ωB97X-D3(BJ) run on gaseous Ge(NMe2)2⁻, doublet, anion of: bis(dimethylamido)germanium finished: centre-to-ligand Ge–N distance = 1.941 Å, bond angle ∠(N–Ge–N) = 94 degrees
optB88-vdW//rev-vdW-DF2 run on the reaction cyclo[C(CH(CH3)2)CHCH2C(CH3)CHCH]* → cymene* + H* on Ru(0001), cymene: p-cymene (remark: the same calculation in rev-vdW-DF2 missed its lab check) finished: barrier height from the adsorbed reactant to the transition state = 0.48 eV